{"formula": "Cd3HgZnSe5", "sg": "Cm, No. 8", "xc": "Stillinger-Weber (force field)", "volume per atom [Å^3/atom]": 27}
{"formula": "NbVMoO8", "sg": "Cm, No. 8", "case": "under uniaxial strain of +1% in the [001] direction", "xc": "DFT-PBEsol", "theoretical bandgap energy [eV]": 1.0}
{"formula": "CrTaN2", "sg": "P4/mmm, No. 123", "xc": "SevenNet-0 (machine-learned potential)", "volume per atom [Å^3/atom]": 10}
{"formula": "Ba3CrTaO7", "sg": "I4mm", "xc": "DFT-r2SCAN", "magnetization M [μB/atom]": 0.0}